Calculated properties

Compound & Case & Method & Remark & Ideal coercive field from the steepest point of the switching energy profile, forward [MV/cm] & Ideal coercive field from the steepest point of the switching energy profile, backward [MV/cm] \\
\hline
wurtzite AlN with Ti on 2.08% of the cation sites and C on 2.08% of the anion sites & stress-free, one quasi-random Al47TiCN47 cell, uniform polarization reversal through the layered hexagonal structure & DFT-PBEsol & the same calculation in r2SCAN+rVV10 missed its lab check; real films switch at far lower fields & 25.9 & 24.9 \\